Simulation summary

| formula | symmetry | case | theory | remark | result |
|---|---|---|---|---|---|
| C | Fd-3m | Ge on C's site next to Mg on C's site, charge -1, spin 1/2, about Cs symmetry, nucleus: C with 3 C at 1.45 to 1.53 Å and 1 Mg at 1.84 Å, 2.25 Å from the atom with the most spin | r2SCAN on HSE06 geometries | in a test radical the isotropic part was over 25% off the all-electron value | isotropic ¹³C hyperfine coupling constant 136 MHz; dipolar ¹³C hyperfine coupling constant T (A∥ = a_iso + 2T) 39.7 MHz |
| 4H-SiC | P63mc | N on C's site next to Ti on Si's site, 4H polytype, charge 0, spin 1/2, on the hexagonal site of C and the quasi-cubic site of Si, about Cs symmetry, nucleus: C with 3 Si at 1.85 Å and 1 Ti at 2.13 Å, 2.13 Å from the atom with the most spin | HSE06 | - | isotropic ¹³C hyperfine coupling constant -15.4 MHz; dipolar ¹³C hyperfine coupling constant T (A∥ = a_iso + 2T) -0.87 MHz; net unpaired spin inside the atomic Voronoi polyhedron 0.014 electrons; s-orbital spin population in the atom's PAW sphere -0.002 electrons; net p-electron spin within the atom's projector augmented-wave sphere -0.008 electrons |